DFT results

When K2O7V2Zn in P-421m, No. 113 is calculated with r2SCAN+rVV10, the bulk modulus is 45 GPa. When C5MoNb4 in R-3m, No. 166 is calculated with DFT-r2SCAN, the computed band gap is 0.00 eV.